First-principles data

C18H10N4O4Zn (P-1), (01-1) surface, ending in H (out of OH) over H (out of ZnCH), C, C, H, half a plane of C, N, ZnC (out of ZnCH), C, O (out of OH) and N
functional: r2SCAN+rVV10
occupied surface-state energy referenced to the valence band top: 0.35 eV
offset of the empty surface band minimum below the bulk CBM: 0.31 eV
azimuthally averaged tensile surface stress: 0.1 N/m

SrYAgTe3 (Cmcm, orthorhombic), (011) surface, outermost layer Ag, subsurface Te
functional: r2SCAN+rVV10
occupied surface-state energy referenced to the valence band top: 0.31 eV
azimuthally averaged tensile surface stress: 0.7 N/m

SrTi(BO3)2 (R-3, rhombohedral), (01-12) surface, outermost layer half a plane of O, subsurface B, O, half a plane of O and SrTi
functional: r²SCAN
occupied surface-state energy referenced to the valence band top: 0.11 eV
azimuthally averaged tensile surface stress: 0.7 N/m

C12H10MgO5S (C2/c, monoclinic), (11-1) surface, outermost layer H (out of CH3), subsurface H, half a plane of H, C, O, CO, CH2 (out of CH3) and MgH3
functional: r2SCAN+rVV10
occupied surface-state energy referenced to the valence band top: 0.17 eV
azimuthally averaged tensile surface stress: 0.2 N/m

YScO3 (yttrium orthoscandate) (Pnma, orthorhombic), (001) surface, outermost layer 2 O, subsurface O
functional: r²SCAN
occupied surface-state energy referenced to the valence band top: 0.16 eV
offset of the empty surface band minimum below the bulk CBM: 0.69 eV
azimuthally averaged tensile surface stress: 2.8 N/m

CuInSiTe4 (I-4, tetragonal), (100) surface, outermost layer half a plane of Te, subsurface half a plane of Te and CuInSi
functional: r2SCAN+rVV10
occupied surface-state energy referenced to the valence band top: 0.21 eV
azimuthally averaged tensile surface stress: -0.1 N/m

CaPbO3 (calcium metaplumbate) (Pnma, orthorhombic), (100) surface, outermost layer 2 O, subsurface CaO
functional: r²SCAN
occupied surface-state energy referenced to the valence band top: 0.34 eV
azimuthally averaged tensile surface stress: 0.2 N/m

Mn3SiO4F2 (Pnma, orthorhombic), (100) surface, outermost layer 2 F, subsurface MnO
functional: r2SCAN+U
occupied surface-state energy referenced to the valence band top: 0.32 eV
azimuthally averaged tensile surface stress: 0.7 N/m

spinel nickel orthogermanate, (100) surface, outermost layer half a plane of Ni2O4, subsurface Ge
functional: r2SCAN+U
occupied surface-state energy referenced to the valence band top: 0.55 eV
azimuthally averaged tensile surface stress: -0.5 N/m

germanium-III, (001) surface, outermost layer Ge, subsurface Ge
functional: r²SCAN
occupied surface-state energy referenced to the valence band top: 0.31 eV
offset of the empty surface band minimum below the bulk CBM: 0.11 eV
azimuthally averaged tensile surface stress: 0.8 N/m

B6As (boron subarsenide) (R-3m, rhombohedral), (01-12) surface, outermost layer 3 B, subsurface As
functional: r²SCAN
occupied surface-state energy referenced to the valence band top: 0.55 eV
offset of the empty surface band minimum below the bulk CBM: 0.21 eV
azimuthally averaged tensile surface stress: -0.8 N/m

Rb2ZrF6 (rubidium hexafluorozirconate) (P-3m1, trigonal), (01-11) surface, outermost layer 2 F, subsurface F
functional: r²SCAN
occupied surface-state energy referenced to the valence band top: 0.23 eV
azimuthally averaged tensile surface stress: 0.3 N/m

X2-Lu2SiO5 (C2/c), (001) surface, ending in Lu over O
functional: r²SCAN
occupied surface-state energy referenced to the valence band top: 0.31 eV
offset of the empty surface band minimum below the bulk CBM: 1.11 eV
azimuthally averaged tensile surface stress: 0.5 N/m

KNbO3 (Amm2), (010) surface, ending in half a plane of O over KNbO
functional: r²SCAN
occupied surface-state energy referenced to the valence band top: 0.20 eV
azimuthally averaged tensile surface stress: -0.3 N/m

YBiO4 (P2/c, monoclinic), (001) surface, outermost layer O, subsurface O and YBi
functional: r²SCAN
occupied surface-state energy referenced to the valence band top: 0.90 eV
azimuthally averaged tensile surface stress: -0.9 N/m

PbTi2O5 (Pmmn, orthorhombic), (011) surface, outermost layer O, subsurface Pb
functional: r²SCAN
occupied surface-state energy referenced to the valence band top: 0.46 eV
offset of the empty surface band minimum below the bulk CBM: 0.30 eV
azimuthally averaged tensile surface stress: 2.3 N/m